Computed values

formula & space group & theory & remark & enthalpy of mixing ΔH$_{mix}$ from the P4mm end members Mg$_3$Sn$_5$O$_8$ and Zn$_3$Sn$_5$O$_8$ [meV/atom] \\
\hline
magnesium zinc tin oxide Mg$_2$ZnSn$_5$O$_8$ & Pmm2 & r2SCAN & doubtful: it includes the strain energy of another functional's geometry & 1.542 \\